Computed values

Crystal  Space group  expt.  Theory  Remark  Result
Ni₂GeO₄  Imma  Ni2GeO4 (cubic, Fd-3m): ordered moment = 2.2 μB (for Ni, 4.2 K)  r2SCAN+U  -  largest atomic magnetic moment 1.70 Bohr magnetons; spontaneous magnetization 0.00 T; ferromagnetic stabilization energy relative to the lowest competing magnetic order -19 meV per magnetic atom
Ag₂Au₄Ga₃Al₃O₁₂  C2/m  -  HSE06  -  E_form -1.61 eV per atom
Sm₃Sc₂Pt₃  P6₃/mcm  -  r2SCAN  4f moments left out  total magnetic moment per atom 0.00 μ_B/atom
CsGaPo₂  I4/mcm  -  HSE06  -  calculated electronic band gap 1.32 eV
CsScSe2  P63/mmc  -  HSE06  -  calculated minimum direct energy gap 3.03 eV; bandgap calculated with spin–orbit coupling (SOC) 2.13 eV; crystallographic density Dx 4.78 g cm⁻³; formation energy ΔEcp relative to the most competing phases -5 meV atom⁻¹
IrAsSe  R-3  IrAsSe (pyrite type, Pa-3): density = 10.97 g/cm³ (298 K, X-ray density)  r2SCAN+rVV10  -  crystallographic density Dx 10.90 g cm⁻³; formation energy ΔEcp relative to the most competing phases 62 meV atom⁻¹; cohesion energy 5.02 eV per atom
ordered W₀.₇₅Mo₀.₂₅S₂(0001) surface  P-6m2  -  HSE06, as a correction to r2SCAN+rVV10  -  HSE06 ionization potential of the most stable surface 5.50 eV; depth of the HSE06 conduction band minimum below the vacuum level 4.19 eV
Fe9Al2B9  Cmcm  -  r2SCAN  -  largest atomic magnetic moment 2.04 Bohr magnetons; spontaneous magnetization 1.09 T; magnitude of the spin polarization at the Fermi level 42 %; ferromagnetic stabilization energy relative to the lowest competing magnetic order 9 meV per magnetic atom
ScTi₈N₁₁  C2/m  -  r2SCAN  -  total magnetic moment per atom 0.00 μ_B/atom
NiAl₄GeO₉  P-1  -  r2SCAN+U  -  largest atomic magnetic moment 1.67 Bohr magnetons; spontaneous magnetization 0.00 T; ferromagnetic stabilization energy relative to the lowest competing magnetic order -1 meV per magnetic atom
Ce₇SnO₁₆  Fm-3m  -  r2SCAN  -  crystallographic density Dx 7.15 g cm⁻³; formation energy ΔEcp relative to the most competing phases 74 meV atom⁻¹; cohesion energy 6.60 eV per atom
Sc₃Co₂Al  Fd-3m  -  r2SCAN  -  crystallographic density Dx 4.57 g cm⁻³; formation energy ΔEcp relative to the most competing phases 96 meV atom⁻¹; cohesion energy 4.48 eV per atom; DOS at the Fermi level 0.79 per eV per atom